Task: estimate the HSE06 ΔSCF on r2SCAN geometries result for a Zn atom (with a share of the trapped electrons; neighbours O at 2.02, 2.05 and 2.19 Å; nearest metal Zn at 2.45 Å; 3.25 Å from the defect) at an O vacancy holding one H (charge -1; as H on metal; the missing O was bonded to 2 Ga and 1 Zn; nearest metals Ga at 1.6 Å, Zn at 2.0 Å, Ga at 2.9 Å, Zn at 3.0 Å and Zn at 3.3 Å) in amorphous ternary oxide containing gallium and zinc in a mole ratio of 1 to 5 (remark: not checked against measurements; a learned potential made the glass; metals trap two of the electrons, and in HSE06 such forms are almost never as stable as charge +1; without the cell's charged background, about 0.2 eV higher per unit of positive charge).
Answer: core-level Zn 2p binding-energy shift (relative to its element's mean in the defect-free film) -0.06 eV

Task: estimate the G0W0@ωB97X-D3(BJ)//ωB97X-D3(BJ) result for gaseous MgClI (name: chloroiodomagnesium).
Answer: binding energy of occupied level 1 (counted from the highest, with levels of like energy grouped) 10.2 eV

Task: estimate the r2SCAN+rVV10 result for the reaction NH2(surface) + 1/2 F2(g) → F(surface) + 1/2 N2(g) + H2(g) on reconstructed NH2-bearing α-cristobalite SiO2(101) with F in place of 4.9 NH2 per nm² (1.63 nm² surface cell) (remark: not checked against measurements; a rebuilt layer, which a real surface needn't reach; the surface is metastable, as it has a lower form).
Answer: mean reaction energy (from zero up to this coverage) -2.63 eV

Q: What does TASK give for interstitial indium near the interface between amorphous Al2O3 and the underlying amorphous InGa3Zn2O8 (5.7 Å into the amorphous InGa3Zn2O8 from interface 2, bonded to 6 O at charge +3, bonded to 1 In + 3 O at charge +1) (remark: one site in one model; a metastable level in HSE06; the glass itself may hold the carrier; the same calculation in HSE06 missed its lab check)?
A: The transition level above valence band of amorphous InGa3Zn2O8 (+2/+1) is 2.01 eV.

Task: estimate the r2SCAN with a full core hole result for an O atom (neighbours Ga at 1.91 Å (which has 5 O), Ga at 2.13 Å (5 O), Ga at 2.23 Å (5 O), In at 2.25 Å (5 O)) in amorphous In-Ga-Zn oxide (In:Ga:Zn = 4:2:3) (defect-free, quenched sample 6, 1 eV broadening, energy scale calibrated to ZnO's measured peak) (remark: such values missed their lab check; a learned potential made the glass).
Answer: onset of the O K-edge absorption (where the cross-section reaches 0.25 Mb) 532.21 eV, centroid of the O K-edge absorption (over 528 to 548 eV) 538.36 eV, peak energy of the O K-edge absorption (1st of 2 peaks) 534.5 eV and peak energy of the O K-edge absorption (2nd of 2 peaks) 540.7 eV

Q: What does DFT (r2SCAN) give for C on O's site with added H near the interface of amorphous HfO2 on amorphous InGaZnO4 (1.0 Å into the amorphous InGaZnO4 from interface 2) (remark: one site in one model; shallow levels aren't counted; the passivant doesn't stay bonded at the defect; includes a wider rearrangement of the stack)?
A: The stable charge with the Fermi level at the VBM of amorphous InGaZnO4 is 7 e and the stable charge with the Fermi level at the CBM of amorphous InGaZnO4 is 5 e.

Task: estimate the r2SCAN-D4//ωB97X-D3(BJ) result for the gas-phase abstraction Pt(MeCp)(CH3)3 + Br → Pt(cyclo[C(CH2)CHCHCHCH])(CH3)3 + HBr (remark: the same calculation in ωB97M-V missed its lab check on activation energies; the saddle lies below the separated products).
Answer: activation enthalpy at 298 K (from separated reactants, doublet path) -33.1 kJ/mol

Q: What does LAK on r2SCAN geometries give for an O atom (bonded to 1 In and 3 Zn; 3.31 Å from the defect) at an O vacancy with one H 3.4 Å away (charge -1; as H on metal; the missing O was bonded to 3 In and 1 Zn; the metals nearest to the vacant site are In at 1.7 Å, In at 2.0 Å, In at 2.4 Å, In at 2.5 Å and Zn at 3.7 Å) in amorphous ternary oxide containing indium and zinc in a mole ratio of 5 to 1 (remark: such values missed their lab check; a learned potential made the glass; the structure isn't a minimum in HSE06; it may ionize in a larger cell; metals trap two of the electrons, and in HSE06 such forms are almost never as stable as charge +1)?
A: The quadrupole coupling C_Q of ¹⁷O is 2.18 MHz.

Q: What does harmonic transition-state theory on rev-vdW-DF2 give for the reaction Co(tmeda)(C2H5)Cl* → Co(tmeda)(C2H4)Cl* + H* on Co(0001) (tmeda: tetramethylethylenediamine) (remark: this method missed its lab check on barriers; the barrier may be far too high, as the path may not begin at the reactant's lowest pose; further bonds break past the saddle)?
A: The log10 of the forward rate constant in s⁻¹ (200 °C) is -3.0, the log10 of the forward rate constant in s⁻¹ (300 °C) is -0.4 and the log10 of the forward rate constant in s⁻¹ (400 °C) is 1.4.

Task: estimate the r2SCAN on HSE06 geometries result for the S–Ge complex (S_N–Ge_Al) in 2H-AlN (charge -1, spin 1/2, about Cs symmetry, nucleus: S with 3 Al at 2.18 to 2.20 Å and 1 Ge at 2.52 Å, part of the defect, 2.52 Å from the atom with the most spin) (remark: the sign means little, as η is near 1).
Answer: quadrupole coupling eQVzz/h of ³³S 0.91 MHz

Q: What does HISS give for interstitial oxygen in amorphous gallium zinc oxide (Ga:Zn = 1:2) (where the defect of charge 0 is a peroxide species, first O coordinated to Ga at 1.86 Å and Zn at 2.09 Å, second to Zn at 1.91 and 2.12 Å) (remark: a learned potential made the glass; not checked against measurements, and a related check on crystals missed; one site in one model)?
A: The transition level below conduction band (0/-2) is 1.70 eV and the transition level above valence band (0/-2) is 1.96 eV.

Q: What does rev-vdW-DF2 give for the reaction C2H6* → 2 CH3* on Al-terminated Ni2Al3(10-11) (remark: this method missed its lab check)?
A: The activation barrier from the adsorbed reactant is 2.23 eV and the energy of the transition state relative to the gas-phase reactant is 2.01 eV.

Task: estimate the DFT (r2SCAN) result for an O atom (bonded to 1 In, 1 Ga and 1 Zn; 3.53 Å from the defect) at an O vacancy holding two H (charge +2; as one H on metal and a hydroxyl; the missing O was bonded to 1 In, 1 Ga and 2 Zn; nearest metals Zn at 1.9 Å, Zn at 2.0 Å, Ga at 2.2 Å, In at 2.4 Å and Ga at 3.5 Å) in amorphous indium gallium zinc oxide with an atomic ratio of In:Ga:Zn = 1:4:1 (remark: not checked against measurements; a learned potential made the glass; the structure isn't a minimum in HSE06; without the cell's charged background, about 0.2 eV higher per unit of positive charge; with the core hole its sign may differ).
Answer: initial-state O 1s binding-energy shift (relative to its element's mean in the defect-free film) -0.37 eV and initial-state O 1s binding-energy shift (relative to the same atom without the defect) 0.01 eV

Q: What does r2SCAN+rVV10 on r2SCAN geometries give for the recoil ejection of H from the surface of bare p(2×2) buckled-dimer (100) surface of silicon modified by adding 3.4 HF per square nanometer (primary knock-on atom H, 0.08 Å deeper than the outermost atom, 1 H–Si bond to the slab, directed along the normal toward vacuum, 1.18 nm² cell, 0 K) (remark: the same calculation in r2SCAN missed its lab check on differences between elements' cohesive energies)?
A: The frozen-atom removal energy (to take neutral H far away with every atom frozen) is 3.51 eV.

Task: estimate the r2SCAN+rVV10 result for Pca2₁ ZrO2 with 6.25% Sn on the cation sites ((001) film, 0% biaxial strain, one Zr30Sn2O64 SQS) (remark: not checked against measurements).
Answer: mean static permittivity (at fixed strain) 25.0, static permittivity normal to the film (at fixed strain) 27.7, mean optical permittivity 5.03, static permittivity along the long axis a (at fixed strain) 20.8, static permittivity along b (at fixed strain) 26.4 and static permittivity along the polar axis c (at fixed strain) 27.7

Q: What does PBEsol ΔSCF on r2SCAN+rVV10 geometries give for a surface O atom (bonded to 3 La, and to B of the adsorbate; 0.1 Å above the adsorbate-free surface's top heavy atom) beside reacted B2H6 (rearranged) on bare hexagonal La2O3(0001) (coverage 0.83 per nm²) (remark: its lab check passed, but had no case like this; the substrate's O line converged slowly; other products may be lower; a little less sure, as it converged slowly)?
A: The core-level O 1s binding-energy shift (relative to the substrate's own line) is 1.64 eV.